First-principles data

compound, symmetry, system, functional, remark, defect concentration nd that lowers κL by 10% at 300 K [cm^-3], defect concentration nd that lowers κL by 50% at 300 K [cm^-3]
alpha-Al2O3, -, "point defect Co_i, q = +1, S = 2/2, without phonon–carrier scattering, orientational average", HSE06 (partly with r2SCAN force constants) + T-matrix and Boltzmann transport, the same calculation in r2SCAN missed its lab check on dopants that give free carriers; the defect's scattering is probably a little low; leaves out scattering by the defect's spin or reorientation, 3.2e+19, 5.5e+20
zinc-blende GaAs, F-43m, "interstitial Cl, charge +1, no free-carrier scattering", PBEsol (partly with r2SCAN force constants) + T-matrix and Boltzmann transport, "the same calculation in r2SCAN missed its lab check on dopants that give free carriers; the defect's scattering is probably a little low; from a small supercell, whose images affect the defect strongly; rough, as an atom is too loosely held to be harmonic", 7e+18, 1.3e+20
cubic BAs, -, "point defect P_i, charge state +1, free-carrier scattering neglected", r2SCAN + T-matrix and Boltzmann transport, this method missed its lab check on dopants that give free carriers, 3.6e+17, 3.7e+18